First-principles data

1. extra In atom in amorphous hydrogenated SiC (SiC:H) containing 42% H, lowest-energy site per supercell, averaged over supercells: r²SCAN (remark: not checked against measurements; the glass is a bond-switching model) (0/+) level relative to the valence band maximum 1.53 eV
2. the gas-phase reaction Pt(CO)3(PH3) → Pt(CO)3 + PH3: ωB97M-V//PBE0-D3(BJ) (remark: not checked against measurements) bond-breaking enthalpy at 298 K 58.4 kJ/mol, Gibbs free energy of reaction at 298 K and 1 bar 15 kJ/mol, Gibbs free energy of reaction at 500 K and 1 bar -16 kJ/mol, Gibbs free energy of reaction at 700 K and 1 bar -47 kJ/mol